Computed values

r²SCAN + T-matrix and Boltzmann transport gives Co on Si's site in 4H-SiC (space group P63mc) (4H polytype, hexagonal (h) Si site, charge +1, no free-carrier scattering, averaged over directions) (remark: this method missed its lab check on dopants that give free carriers; the defect's scattering is probably a little low) a defect concentration nd that lowers κL by 10% at 300 K of 6.8e+18 per cm³ and a defect concentration nd that lowers κL by 50% at 300 K of 1.3e+20 per cm³.

B3LYP-D4/C-PCM gives the intermediate in the aqueous cleavage of the Si-O bond of Si(OH)F2-OSiH3 (a cluster model of SiO2) by water (helped by ethylenediamine) (3 further explicit waters, etchant at 1 mol/L, associative path; at this point: adduct) a Si–O(leaving group) distance of 1.684 angstrom.

PBE0-D3(BJ) predicts that the gas-phase reaction SiH(NMe2)3 + NH3 → Si(NH2)(NMe2)3 + H2 (remark: not checked against measurements; the barrier from the reactants' complex may be much higher) has a one-step enthalpic barrier at 298 K, measured from the isolated reactants of 153.2 kJ mol⁻¹ and a ΔS^‡ of the elementary step at 298 K and 1 bar, vs. separated reactants of -163 J/(mol K).

a mean-field microkinetic model on optB88-vdW//rev-vdW-DF2 (worse than guessing on published processes) predicts that thermal ALD of RuSi on Ru/Si-terminated CsCl-type RuSi(110) from Ru(C6H6)(chd), then SiH4, then H2 (doses: 10 Pa for 2 s then 100 Pa for 10 s then 100 Pa for 10 s, with 5 s purges, chd: 1,3-cyclohexadiene) (remark: this model missed its lab check; growth from the precursor alone may be false; the model has no sink for the precursor's carbon, so any that stays limits growth; no growth of RuSi, with solid SiC favoured; that may be false, as this functional puts deposition too far uphill) has a net growth per cycle of ruthenium at a deposition temperature of 100 °C of 0.00 atoms/nm², a net growth per cycle of silicon at a deposition temperature of 100 °C of 0.00 atoms/nm², a net growth per cycle of ruthenium at a deposition temperature of 300 °C of 0.12 atoms/nm² and a net growth per cycle of silicon at a deposition temperature of 300 °C of 0.18 atoms/nm².

HSE06-D3(BJ)//r²SCAN+rVV10 with a ωB97M-V cluster correction predicts that the reaction GeCl2(g) → GeCl2* (addition to dangling bonds; the Ge atom bridges the two sites) at the two atoms of one dimer (bare Ge and bare Ge) on H/Si(001)-(2×1), H-covered everywhere but the reaction site (2.36 nm² cell) (remark: not checked against measurements) has an overall reaction energy, from the separated reactants to the product of -1.32 eV.

r²SCAN on r²SCAN+rVV10 geometries gives a surface F atom (bonded to Si; 0.9 Å below the surface's top heavy atom; one of 7 alike) of α-quartz SiO2(0001) with 9.7 F per nm² a Bader effective charge of fluorine in the ground state of -0.83 e and a F Bader charge (core-hole state, incl. hole charge) of 0.00 e.

optB88-vdW//rev-vdW-DF2 gives the step AlF(ad) + H(ad) → HF(ad) + Al(ad) on the Ir (111) facet (remark: the same calculation in rev-vdW-DF2 missed its lab check; a lower minimum lies just before the saddle; no saddle was found on the path; the top lies below the separated reactants or products) a peak energy of the proposed reaction pathway with respect to the separately adsorbed reactants of 2.40 eV.

optB88-vdW//r²SCAN+rVV10 gives the reaction H2 → H* + H* on W(110), with half a layer of O in threefold hollows (2×1) (1.13 nm² cell) (remark: not checked against measurements) a final-state energy with products adsorbed, relative to reactants at infinite separation of -0.78 eV.

ωB97M-V//r²SCAN+rVV10 with a CCSD(T) cluster correction predicts that the reaction Si-H* + Si2H6 → Si-SiH3* + SiH4 on Si(100)-(2×1):H with one H per dimer atom (1.18 nm² cell) (remark: not checked against measurements) has a final-state energy with products adsorbed, relative to reactants at infinite separation of -0.55 eV, an E(separated products) − E(separated reactants) of -0.34 eV and a reaction energy for desorption of the gaseous product of 0.21 eV.

HSE06 at r²SCAN's lattice gives the nitrogen-barium pair (NO–BaHf) in monoclinic HfO2 (charge +3, at a 3-fold site of O, C1 symmetry, local vibrational mode: the 2nd highest of 2, mainly a stretch of O-N) (remark: its lab check passed, but had no case like this) a harmonic frequency of 1336 cm⁻¹.

ωB97M-V//ωB97X-D3(BJ) predicts that gaseous BeO (name: beryllium monoxide) (remark: not checked against measurements) has a vertical IP of 9.96 eV, an adiabatic ionization energy of 9.75 eV, an E(neutral) − E(anion) with both at the neutral equilibrium geometry of 2.01 eV, an EA (adiabatic) of 2.05 eV and an anion vertical detachment energy of 2.08 eV.

r2SCAN gives Y,Ce-codoped m-ZrO2 (P21/c), 12.5% Y and 6.25% Ce per cation site, compensating V_O on 3.12% of O sites (stress-free, one quasi-random Zr26Y4Ce2O62 cell) a one third of the trace of the static dielectric tensor at fixed strain of 20.6, a smallest eigenvalue of the static εr tensor at zero strain change of 18.4, an ε2^S (static, ε1^S ≤ ε2^S ≤ ε3^S, principal values) of 20.7 and a maximum principal value of the clamped static dielectric tensor (constant strain) of 22.6.